| Compound | Functional | Remark | Thermochemical threshold at 0 K [eV] |
|---|---|---|---|
| gas-phase electron-impact dissociative ionization e + AlCl3(NH3) → AlCl2(NH3)⁺ + Cl + 2e | PBE0-D3(BJ)//ωB97X-D3(BJ) | not checked against measurements | 11.43 |